Calculated properties

When a Ga atom (bonded to 4 O; 3.89 Å from the defect) at an O vacancy (charge +2; the missing O was bonded to 2 Ga and 1 Zn; nearest metals Ga at 2.0 Å, Ga at 2.4 Å, Zn at 2.9 Å, Ga at 3.0 Å and Zn at 3.7 Å) in a-GaZnO (Ga:Zn = 2:1) is calculated with r²SCAN (remark: not checked against measurements; a learned potential made the glass; includes a lasting rearrangement of the glass; without the cell's charged background, about 0.2 eV higher per unit of positive charge; with the core hole its sign may differ), the initial-state Ga 1s core-level binding energy shift relative to the Ga average in the defect-free film is 0.58 eV and the ΔEB(Ga 1s, initial state) with respect to the same site in the defect-free cell is 0.21 eV.

When a Ga atom (bonded to 5 O; 3.91 Å from the defect) at an O vacancy with one H 2.4 Å away (charge -1; as H on metal; the missing O was bonded to 2 Ga and 1 Zn; the metals nearest to the vacant site are Ga at 1.5 Å, Zn at 1.7 Å, Ga at 2.1 Å, Ga at 2.6 Å and Ga at 2.9 Å) in a-GaZnO (Ga:Zn = 5:1) is calculated with r²SCAN (remark: not checked against measurements; a learned potential made the glass; metals trap two of the electrons; without the cell's charged background, about 0.2 eV higher per unit of positive charge; with the core hole its sign may differ), the initial-state Ga 1s core-level binding energy shift relative to the Ga average in the defect-free film is 0.03 eV and the ΔEB(Ga 1s, initial state) with respect to the same site in the defect-free cell is 0.06 eV.

When a Ga atom (bonded to 4 O; 3.71 Å from the defect) at an O vacancy (charge +2; the missing O was bonded to 1 In and 2 Ga; nearest metals Ga at 1.9 Å, In at 2.2 Å, Ga at 2.3 Å, Ga at 3.2 Å and Ga at 3.3 Å) in a-InGaO (In:Ga = 1:5) is calculated with r²SCAN (remark: not checked against measurements; a learned potential made the glass; without the cell's charged background, about 0.2 eV higher per unit of positive charge; with the core hole its sign may differ), the initial-state Ga 1s core-level binding energy shift relative to the Ga average in the defect-free film is -0.03 eV and the ΔEB(Ga 1s, initial state) with respect to the same site in the defect-free cell is 0.15 eV.

When a Ga atom (bonded to 4 O; 2.56 Å from the defect) at an O vacancy (charge +2; the missing O was bonded to 2 Ga and 1 Zn; nearest metals Ga at 2.0 Å, Ga at 2.3 Å, Ga at 2.6 Å, Zn at 2.7 Å and In at 3.4 Å) in amorphous InGaZnO_x (In/Ga/Zn molar ratio 1/4/1) is calculated with r²SCAN (remark: not checked against measurements; a learned potential made the glass; includes a lasting rearrangement of the glass; without the cell's charged background, about 0.2 eV higher per unit of positive charge; with the core hole its sign may differ), the initial-state Ga 1s core-level binding energy shift relative to the Ga average in the defect-free film is 0.57 eV and the ΔEB(Ga 1s, initial state) with respect to the same site in the defect-free cell is 0.34 eV.